Calculated properties

Task: estimate the phonons alone in r²SCAN, at 300 K result for the yttrium gallium selenide Y4GaSe3 (#63) (spin-orbit: if heavy).
Answer: intrinsic (phonon-limited) resistivity ρe-ph at T = 300 K (r²SCAN plus SOC correction, if any) 56.24 μΩ cm and electron mean free path λ at 300 K (r2SCAN, with any SOC correction) 3.7 nm

Task: estimate the r2SCAN result for the Ta-Os-Ir-Zn compound Ta2Os3IrZn2 (#115).
Answer: theoretical band-gap energy 0.00 eV

Q: What does r²SCAN+rVV10 give for the tin antimonide SnSb2 (#129)?
A: The total magnetic moment per atom is 0.00 μ_B/atom.

Task: estimate the time-dependent r²SCAN result for lanthanum monosulphide (LaS) (#194).
Answer: energy loss at the strongest EEL peak by time-dependent density functional theory 27.1 eV

Task: estimate the r²SCANh result for KBiNb4O4F16 (#34) (remark: without LO-TO splitting).
Answer: highest Γ-point phonon frequency 996 1/cm

Q: What does r2SCAN give for the calcium gallium nitride Ca3GaN (#221)?
A: The modulus of rigidity (G) is 40 GPa and the tensile modulus is 97 GPa.

Task: estimate the r²SCAN, Reuss's bound at 300 K result for the zinc indium aluminum oxide Zn3InAlO6 (#160).
Answer: bulk modulus (Reuss bound) at 300 K calculated with r²SCAN 165.2 GPa

Q: What does r²SCAN+U give for Mg15CoO16 (P4/mmm)?
A: The average volume per atom is 9.3 A^3/atom.

Q: What does Boltzmann equation in the hybrid HSE06 give for the lithium copper oxide LiCuO2 (#176) (temperature: 300)?
A: The average lattice thermal conductivity at 300 K from the Boltzmann transport equation (HSE06) is 25.62 W/m-K, the smallest principal value of the HSE06 BTE lattice thermal conductivity tensor at 300 K is 2.49 W/m-K, the ratio of κL along the most conductive direction to that along the least conductive at 300 K (Boltzmann transport, HSE06) is 28.88, the average fractional linewidth Γ/ω at T = 300 K from the HSE06 phonon BTE is 1.97 % and the relative weight of the Wigner coherence term in κ_lat at 300 K (BTE with the HSE06 hybrid functional) is 1.62 %.

Task: estimate the r2SCAN result for the magnesium platinum oxide MgPtO3 (#148) (temperature: 300).
Answer: largest principal value of the r2SCAN BTE lattice thermal conductivity tensor at 300 K 24.82 W/m-K, isotropic average of the lattice thermal conductivity tensor at 300 K without isotopic disorder (phonon Boltzmann equation, r2SCAN meta-GGA) 21.35 W/m-K, four-phonon scattering rate of heat-carrying phonons normalized to their total rate at 300 K (Boltzmann equation, r2SCAN functional) 4.2 %, MFP below which phonons contribute 50% of κ_lat at 300 K (r²SCAN, BTE) 73.8 nm, lattice contribution to the thermal conductivity along a at 300 K (Boltzmann transport, r2SCAN functional) 24.82 W/m-K and κL along b at 300 K (r2SCAN, phonon BTE) 24.82 W/m-K

Q: What does r2SCAN give for the hafnium oxide Hf8O15 (#44)?
A: The average volume per atom is 11.4 A^3/atom.

Q: What does Boltzmann equation in PET-MAD, on a structure that the potential relaxed and DFT didn't give for TiGe2O6 (#162) (temperature: 300, grain: 20)?
A: The off-diagonal share of the lattice thermal conductivity at 300 K in an MLIP-based BTE calculation is 5.05 %, the 4-phonon scattering normalised by total scattering for heat-transporting modes at 300 K (phonon Boltzmann equation, MLFF) is 3.4 %, the Λ at κ_cum/κL = 0.5 (MLP-based phonon BTE, 300 K) is 22.0 nm, the aa component of the lattice thermal conductivity tensor at 300 K (phonon Boltzmann equation, ML interatomic potential) is 11.93 W/m-K, the κ_lat along the b axis at 300 K from the phonon Boltzmann equation with a machine-learned potential is 11.93 W/m-K and the κL along c at 300 K (MLIP-BTE) is 11.44 W/m-K.

Q: What does r2SCAN give for the (100) face of lithium metavanadate (LiVO3) (#14) (remark: perhaps lowered by a distortion)?
A: The surface energy γ is 0.45 J/m2.

Task: estimate the r²SCANh result for the zinc gallium tin nitride ZnGa2SnN4 (#7).
Answer: formation energy per atom -0.38 eV/atom

Q: What does r2SCAN give for NaCd11 (I41/amd)?
A: The average volume per atom is 23.1 A^3/atom.

Q: What does r2SCAN give for the Rb-Tl-Ga-Sn compound Rb2TlGaSn4 (#9)?
A: The average volume per atom is 32.5 A^3/atom.

Task: estimate the r2SCAN result for Ag2ZnSiTe4 (#31).
Answer: formation energy per atom -0.22 eV/atom

Task: estimate the r²SCAN+U result for the calcium niobium molybdenum oxide Ca2NbMoO6 (#14).
Answer: largest local moment 1.68 μB, saturation magnetisation μ_0M_s 0.00 T and energy change from FM to the most stable non-FM ordering -22 meV per magnetic atom

Task: estimate the rev-vdW-DF2 result for the strontium silver arsenide SrAgAs (#194).
Answer: density 6.05 g cm⁻³ and E_hull (compound itself excluded from the hull) -71 meV per atom

Q: What does r²SCAN+rVV10 give for the thallium bismuth telluride TlBi3Te2 (#164)?
A: The average volume per atom is 34.1 A^3/atom.

Task: estimate the Boltzmann equation in PET-MAD, on a structure that the potential relaxed and DFT didn't result for cadmium germanium nitride (CdGeN2) (#122) (temperature: 300, grain: 20).
Answer: average κL at 300 K (MLIP, BTE) 25.57 W/m-K, MLIP-BTE lattice thermal conductivity κL in the best-conducting direction at 300 K 26.66 W/m-K, lattice thermal conductivity along the least conductive direction at 300 K (BTE, machine-learned potential) 23.39 W/m-K, κL,max/κL,min at 300 K (MLIP, BTE) 1.14, orientation-averaged phonon thermal conductivity at 300 K excluding phonon-isotope scattering (BTE with MLIP force constants) 26.81 W/m-K and mean ratio of phonon linewidth to phonon frequency at 300 K from the Boltzmann equation with MLIP force constants 0.71 %

Q: What does PBEsol give for Zn3BeB6O13 (R3m)?
A: The density is 4.03 g cm⁻³ and the E_hull (compound itself excluded from the hull) is 16 meV per atom.

Task: estimate the r²SCAN+rVV10 result for CdGa2GeAs4 (#31).
Answer: largest principal value of the r2SCAN BTE lattice thermal conductivity tensor at 300 K 11.13 W/m-K

Task: estimate the isotropic Eliashberg theory in r²SCAN result for the copper gallium germanide Cu14GaGe (#38).
Answer: Tc (isotropic Migdal–Eliashberg) 0.0 K